Computed values

Task: estimate the HSE06 on r²SCAN geometries result for Pb_i in amorphous SiO2 (EF at midgap) (remark: not checked against measurements; a learned potential made the glass).
Answer: most stable charge state 1 e

Task: estimate the PBEsol on r²SCAN geometries result for an extra Cu atom in amorphous Zr2Al2O7 (Fermi level at mid-gap) (remark: not checked against measurements; a learned potential made the glass).
Answer: most stable charge state 1 e